PET-OMAD-S (machine-learned potential) run on Ti₃Ge (space group Pm3̄n, no. 223) finished: energy of formation = -0.48 eV/atom
TPSS run on TaNb₅ (space group Cmmm, no. 65) finished: volume = 18.1 Å³/atom
DFT-PBEsol run on Ba₂SrAu (space group Amm2, no. 38) finished: calculated band gap = 0.00 eV
DFT-r2SCAN run on Ga₂TaSbO₈ (space group Cmmm, no. 65) finished: hole mass (harmonic mean over directions) = 1.595 m_e